With HSE12, we obtain for a neutral Sr-on-Pt antisite defect (Sr_Pt) (5-fold site) in strontium ruthenium platinum germanide (Sr2RuPt3Ge4) (P-4m2, #115) (30 atoms per supercell) a density of states within about 0.4 eV of the Fermi level of 0.267 states/eV per atom.
With MS2, we obtain for Cd2ZnCuSc3Si2 (Amm2, #38) (remark: doubtful: it includes the strain energy of another functional's geometry) an energy of mixing from Sc3CuZn3Si2 and Sc3CuCd3Si2 in the P-62m structure of 4.042 meV/atom.
With r2SCAN+SOC, we obtain for a (110)-oriented surface of WIr intermetallic (P4/mmm, #123) (5.8 Å thick film) a surface energy of 3.71 J/m².
With r2SCAN+rVV10, we obtain for a 2D slab of indium aluminum chloride (InAlCl6) (C2, #5) (number of layers: 4) an ionization potential of 8.23 eV.